## tetragonal CaZnGa3 (112) (#107)
DFT (r2SCAN) results
surface energy: 0.8 J/m²

## trigonal HfTiInN (0001) (#164)
r2SCAN+rVV10 results
surface energy: 2.1 J/m²

## Mg2Ag5Ga3 (P4/mmm), (210) surface
DFT (r2SCAN) results
surface energy: 0.8 J/m²

## rhombohedral Ba3In4O9 (01-15) (#155)
DFT (r2SCAN) results
surface energy: 0.9 J/m²

## hexagonal Y5Ge3C (10-12) (#193)
r2SCAN+rVV10 results
surface energy: 1.2 J/m²

## orthorhombic Hf3SnN (010) (#63)
DFT (LDA) results
surface energy: 1.8 J/m²

## orthorhombic Th5As4Se (103) (#71)
r2SCAN+rVV10 results
surface energy: 1.3 J/m²

## orthorhombic TaNb15B16 (001) (#35)
DFT (r2SCAN) results
surface energy: 3.5 J/m²

## hexagonal LiGdZn2Ge2 (0001) (#194)
DFT (r2SCAN) results
surface energy: 0.6 J/m²

## Sc7NbN8 (Fm-3m), (100) surface
DFT (r2SCAN) results
surface energy: 1.4 J/m²

## orthorhombic LaPd2Cu (001) (#62)
DFT (r2SCAN) results
surface energy: 1.2 J/m²

## orthorhombic TiAg3 (001) (#59)
DFT (r2SCAN) results
surface energy: 1.1 J/m²